crystal	system	method	remark	result
Si(001)-(2×1) with no spectator adsorbates around the reaction site	reaction SiH2Cl* → SiHCl* + H* (decomposition of an adsorbed fragment; the group's H moves to a surface Si atom that is three or more bonds from its site, and its Si atom bonds to a surface Si atom that is two bonds from its site) at the two atoms of one dimer (Si-SiH2Cl and Si-Cl), surface cell area 2.36 nm²	transition-state theory on r2SCAN+rVV10	this method missed its lab check on barriers; a bare dimer is flat rather than buckled in some state; a spin crossing wasn't calculated; may be too high, as neighbouring dimers tilt alike at a saddle; the reference surface relaxed to a lower form	log10 of the rate constant of crossing the barrier in s⁻¹ (400 °C) 6.1; log10 of the rate constant of crossing the barrier in s⁻¹ (600 °C) 7.6
low-cristobalite SiO2(101) carrying 4.9 single (Q³) SiOH groups per 100 Å²	reaction O-Si(SiCl3)Cl2* + H2O2 → O-Si(SiCl3)Cl(OOH)* + HCl (co-reactant's ligand exchange; following O-H* + Si2Cl6 → O-Si(SiCl3)Cl2* + HCl; the grafted Si is bonded to one O of the surface; SiCl3 = trichlorosilyl), 1.63 nm² surface cell	transition-state theory on rev-vdW-DF2//r2SCAN+rVV10	r2SCAN+rVV10 missed its lab check on barriers	log10 of the rate constant of crossing the barrier in s⁻¹ (from the adsorbed state, 300 °C) 5.2; log10 of the rate constant of crossing the barrier in s⁻¹ (from the adsorbed state, 400 °C) 6.2
Ge(100)-(2×1) saturated with coadsorbed OH and H (one of each per dimer, OH in a same-side arrangement along the row)	etch step (*Ge)2(*GeH)Ge(OH) + HCl(g) → (*Ge)2GeCl(OH) + *GeH2 (HCl breaking the Ge-Ge dimer bond), reactive Ge, pre-reaction bond lengths O 1.80, Ge 2.44, Ge 2.45, Ge 2.51 Å, 2.51 Å bond broken, 1.28 nm² supercell	transition-state theory on HSE06-D3(BJ)//r2SCAN+rVV10 with a ωB97M-V cluster correction	r2SCAN+rVV10 missed its lab check on barriers; a higher saddle may lie on the way; a lower path may exist; a proton is already shared or passed in the adsorbed state	log10 of the rate constant of crossing the barrier in s⁻¹ (from the adsorbed state, 25 °C) -16.3; log10 of the rate constant of crossing the barrier in s⁻¹ (from the adsorbed state, 250 °C) -3.5; log10 of the rate constant of crossing the barrier in s⁻¹ (from the adsorbed state, 600 °C) 3.4
Cl/NH-terminated β-Si3N4(0001) (6.0 Cl/nm², 6.0 NH/nm²)	etch step (*N)SiCl3 + HCl(g) + H2O(g) → *NH + H2O(g) + SiCl4(g) (HCl breaking the last Si-N back bond, with H2O as the proton's relay; once the site has reacted with 2 HCl), 1.50 nm² supercell	transition-state theory on rev-vdW-DF2//r2SCAN+rVV10	r2SCAN+rVV10 missed its lab check on barriers; includes the strain of a crowded layer	log10 of the rate constant of crossing the barrier in s⁻¹ (from the adsorbed state, 25 °C) -11.1; log10 of the rate constant of crossing the barrier in s⁻¹ (from the adsorbed state, 250 °C) -1.8; log10 of the rate constant of crossing the barrier in s⁻¹ (from the adsorbed state, 600 °C) 3.1
Si0.5Ge0.5(100)-(2×1) with its dimer atoms each bearing one Cl	etch step (*Si)GeCl3 + Cl(g) → *Si• + GeCl4(g) (Cl• breaking the last Ge-Si back bond, from the Ge side; once the site has reacted with 2 Cl2), Ge site with initial d(Ge–Cl) = 2.17, 2.17, 2.17 Å and d(Ge–Si) = 2.52 Å, 1.22 nm² supercell	transition-state theory on r2SCAN+rVV10	this method missed its lab check on barriers; includes the strain of a crowded layer; one random arrangement of the alloy; semilocal DFT tends to lower or remove radicals' barriers	log10 of the rate constant of crossing the barrier in s⁻¹ (from the adsorbed state, 25 °C) 5.8; log10 of the rate constant of crossing the barrier in s⁻¹ (from the adsorbed state, 250 °C) 8.6; log10 of the rate constant of crossing the barrier in s⁻¹ (from the adsorbed state, 600 °C) 10.1
hydroxyl-covered β-Ga2O3(010) surface bearing 5.8 terminal and 5.8 bridging OH groups nm⁻²	reaction O-Sn(tBu)(NMe2)2* + H2O → O-Sn(tBu)(NMe2)(OH)* + HNMe2 (co-reactant's ligand exchange; following O-H* + Sn(tBu)(NMe2)3 → O-Sn(tBu)(NMe2)2* + HNMe2; the grafted Sn is bonded to one O and one OH of the surface), surface cell area 1.37 nm²	transition-state theory on rev-vdW-DF2//r2SCAN+rVV10	r2SCAN+rVV10 missed its lab check on barriers; a higher saddle may lie on the way; a lower path may exist; the barrier may be largely the molecule's release from another site	log10 of the rate constant of crossing the barrier in s⁻¹ (from the adsorbed state, 300 °C) 7.3; log10 of the rate constant of crossing the barrier in s⁻¹ (from the adsorbed state, 400 °C) 8.2
clean Al-adatom AlN(000-1)-(2×2) surface	reaction N2H4(g) → N2H3* + H* (dissociative adsorption; N2H3 goes to the Al adatom and H to the N rest atom) at an adatom and the nearest rest atom (bare Al and bare N), surface cell area 1.00 nm²	transition-state theory on rev-vdW-DF2//r2SCAN+rVV10	r2SCAN+rVV10 missed its lab check on barriers	log10 of the rate constant of crossing the barrier in s⁻¹ (from the adsorbed state, 1100 °C) 11.3; log10 of the rate constant of crossing the barrier in s⁻¹ (from the adsorbed state, 1350 °C) 11.5; log10 of the rate constant of crossing the barrier in s⁻¹ (from the adsorbed state, 1600 °C) 11.6
GaF3(01-12) at its fivefold site	ligand transfer F* + Al(C2H5)3 → C2H5* + AlF(C2H5)2, which hands C2H5 to a top Ga atom (originally bonded to 5 F), surface unit cell of 2.01 nm²	transition-state theory on ωB97M-V//r2SCAN+rVV10	r2SCAN+rVV10 missed its lab check on barriers; a lower path may exist; the products lie above the transition state	log10 of the rate constant of crossing the barrier in s⁻¹ (from the adsorbed state, 150 °C) 6.6; log10 of the rate constant of crossing the barrier in s⁻¹ (from the adsorbed state, 250 °C) 7.8; log10 of the rate constant of crossing the barrier in s⁻¹ (from the adsorbed state, 350 °C) 8.5
α-Al2O3(0001) bearing 15.3 bridging OH per nm² (hydroxylated)	reaction O-H* + O-Ta(OH)4* → (O)2Ta(OH)3* + H2O (condensation; following O-H* + TaCl5 → O-TaCl4* + HCl and then O-TaCl4* + H2O → O-TaCl3(OH)* + HCl and then O-TaCl3(OH)* + H2O → O-TaCl2(OH)2* + HCl and then O-TaCl2(OH)2* + H2O → O-TaCl(OH)3* + HCl and then O-TaCl(OH)3* + H2O → O-Ta(OH)4* + HCl; the grafted Ta is bonded to one O and two OH of the surface), 1.37 nm² surface cell	transition-state theory on HSE06-D3(BJ)//r2SCAN+rVV10	not checked against measurements; the products lie above the transition state	log10 of the rate constant of crossing the barrier in s⁻¹ (100 °C) 6.8; log10 of the rate constant of crossing the barrier in s⁻¹ (200 °C) 8.1; log10 of the rate constant of crossing the barrier in s⁻¹ (300 °C) 8.9; log10 of the rate constant of crossing the barrier in s⁻¹ (400 °C) 9.5